First-principles data

With optB88-vdW//rev-vdW-DF2, we obtain for the reaction IrH(PF3)4(g) + CH3OH(g) + 7/4 O2(g) → Ir(s) + 4 PF3(g) + CO2(g) + 5/2 H2O(g) (remark: this method missed its lab check, putting depositions too far uphill) an electronic reaction energy of -5.64 eV, a reaction free energy with each gas at 1 bar (200 °C) of -8.55 eV, a reaction free energy with each gas at 1 bar (300 °C) of -9.11 eV and a reaction free energy with each gas at 1 bar (400 °C) of -9.67 eV. Calculations on the reaction Rh(acac)(CO)2(g) + 1/2 SiH4(g) → Rh(s) + 1/2 SiH3OC(CH3)(CHC(CH3)(O))(g) + 2 CHCOH(g) + 1/2 CO2(g) (acac: acetylacetonate) with r²SCAN+rVV10//rev-vdW-DF2 (remark: this method missed its lab check, putting depositions too far uphill) yield an electronic reaction energy of 5.08 eV, a reaction free energy with each gas at 1 bar (200 °C) of 3.75 eV, a reaction free energy with each gas at 1 bar (300 °C) of 3.50 eV and a reaction free energy with each gas at 1 bar (400 °C) of 3.24 eV. With rev-vdW-DF2, we obtain for the reaction MoHCp(CO)3(g) + 1/12 (CH3)3CNH2(g) → Mo(s) + 5/3 CH2CHCCH(g) + 1/12 CH3CN(g) + 3/2 CO2(g) (remark: this method missed its lab check, putting depositions too far uphill) an electronic reaction energy of 3.17 eV, a reaction free energy with each gas at 1 bar (200 °C) of 1.42 eV, a reaction free energy with each gas at 1 bar (300 °C) of 1.07 eV and a reaction free energy with each gas at 1 bar (400 °C) of 0.72 eV. Calculations on the reaction Ru(cymene)(chd)(g) + 2 CH3CH2OH(g) → Ru(s) + C6H6(g) + 2 CH3CHO(g) + 5 C2H4(g) (chd: 1,3-cyclohexadiene, cymene: p-cymene) with RPBE//rev-vdW-DF2 (remark: this method missed its lab check, putting depositions too far uphill) yield an electronic reaction energy of 2.33 eV, a reaction free energy with each gas at 1 bar (200 °C) of -2.27 eV, a reaction free energy with each gas at 1 bar (300 °C) of -3.11 eV and a reaction free energy with each gas at 1 bar (400 °C) of -3.95 eV.